First-principles data

amorphous phase of InGaZnO4 (3 K/ps quench), O atom (bonded to 2 In and 1 Ga; 2.92 Å from the defect) at an O vacancy holding one H (charge -1; as H on metal; the missing O was bonded to 2 In and 1 Ga; nearest metals Ga at 1.5 Å, In at 1.8 Å, In at 2.3 Å, Zn at 3.1 Å and Zn at 3.2 Å) | r2SCAN (remark: such values missed their lab check; a learned potential made the glass; it may ionize in a larger cell; metals trap two of the electrons, and in HSE06 such forms are almost never as stable as charge +1) | ¹⁷O quadrupolar coupling constant C_Q 4.02 MHz | asymmetry ηQ of the quadrupole coupling tensor 0.49